First-principles data

At the rVV10 level, a (0001) slab of corundum-type In<sub>2</sub>O<sub>3</sub> [R-3c] (9.7 Å thick layer) (remark: doubtful: it includes the strain energy of another functional's geometry) shows a surface formation energy of 1.5 J/m^2. According to PBE, a (11-20) slab of LiAuSn [P6<sub>3</sub>/mmc] (7.1 Å thick layer) has an average distance from each atom to its closest neighbor of 2.803 angstrom, an extent of the slab's atomic coordinates along the surface normal of 5.133 angstrom and a shortest interatomic distance of 2.716 angstrom. According to PBE, VW [Cmmm] has a ΔH<sub>f</sub> of -0.1 eV atom⁻¹. At the PBE level, the neutral O vacancy (site 2 of 2) in Li<sub>2</sub>TaNbO<sub>6</sub> [R3] (cell size N<sub>atoms</sub> = 40) shows a mean radial displacement of the defect's first coordination shell (positive outward) of 0.061 angstrom and a displacement d<sub>max</sub> of the most displaced host atom of 0.145 angstrom. At the PBEsol level, a (100) slab of NbMo [P2/m] (9.3 Å thick layer) shows a workfunction of 3.8 eV. According to LDA, a (100) slab of SnSi<sub>2</sub>CGe<sub>2</sub> [Imm2] (7.2 Å thick layer) has a D(E) averaged from about 0.2 eV below to about 0.2 eV above E<sub>F</sub> of 0.242 states/eV per atom. According to LDA, a (100) slab of Sr<sub>2</sub>CuO<sub>2</sub>Br<sub>2</sub> [I4/mmm] (4.0 Å thick layer) has a computed VBM–CBM gap of 0.0 eV. At the PBE level, MgCd4Se5 [Cm] shows a harmonic mean of the directional hole effective masses of 0.228 mₑ. According to PBE, a substitutional S impurity at the Se site (site 2 of 4) in PtPd<sub>3</sub>Te<sub>4</sub>Se<sub>4</sub> [P3m1] (sublattice concentration 1/12) has a cell length a of 3.945 angstrom, a c of 20.24 angstrom, an average nearest-neighbor distance at the 3-coordinate dopant site of 2.506 angstrom and a volume change per atom of -0.500 %. At the r²SCAN+D3(BJ) level, a substitutional Br impurity at the Te site (next to 3 Sb) in InSbSTe<sub>2</sub> [R3m] (sublattice concentration 1/14) shows a cell length a of 4.196 angstrom, a c of 29.25 angstrom, an average nearest-neighbor distance at the 3-coordinate dopant site of 3.134 angstrom and a volume change per atom of 3.016 %. At the r2SCAN level, HgGa2Se4 [C2] shows a computed VBM–CBM gap of 1.4 eV. In the lab, HgGa2Se4 (I-4) shows a band gap of 1.95 eV (300 K, unpolarized, optical absorption). At the PET-OMat-S (machine-learned potential) level, the (11-20) surface of ZnSiN2 [R3m] (4.6 Å film) shows a surface formation energy of 1.3 J/m^2. At the PBEsol level, ordered Ti<sub>0.5</sub>Zr<sub>0.5</sub>O<sub>2</sub> [I4<sub>1</sub>/a] shows a cell volume per atom of 11 Å³ per atom. According to PBEsol, ferroelectric NaNO<sub>2</sub> has a computed minimum direct band gap of 2.575 eV. In experiments on NaNO2 (Imm2), the optical gap is 3.14 eV (293 K). At the rev-vdW-DF2 level, a two-dimensional structure of MoReSe<sub>4</sub> [Cm] (2 ML) shows a workfunction of 4.4 eV. According to PET-MAD-S 1.6 (machine-learned potential), MoSi<sub>3</sub>C<sub>4</sub> [P3m1] has an elastic stiffness constant C<sub>44</sub> of 96.76 GPa, an isotropic Poisson ratio (VRH) of 0.250, an aggregate compressional wave velocity V<sub>P</sub> of 9.318 km/s, a v<sub>t</sub> (polycrystal) of 5.381 km/s and a θ<sub>D</sub> from elastic constants of 801.0 K.